Calculated properties

1. α-cristobalite SiO2(101) with 4.9 Q³ silanols/nm², O atom (in C2H6GaO; bonded to H and Ga; accepting an H bond from O) of the adsorbed product of the step O-GaEt2* + H2O → O-GaEt(OH)* + C2H6 (earlier: GaEt3 binds at O-H and loses Et as C2H6), coverage 0.61 per nm²: r2SCAN ΔSCF on r2SCAN+rVV10 geometries (remark: its lab check passed, but had no case like this; the product may have lower forms) O 1s BE (vs. E_vac of the adsorbate-free surface, one-point calibration to experiment) 537.64 eV, O 1s CLS relative to the substrate component -0.34 eV, initial-state component of the O 1s binding energy shift with respect to the substrate line -0.47 eV, final-state term of ΔE_B(O 1s) relative to the substrate peak 0.13 eV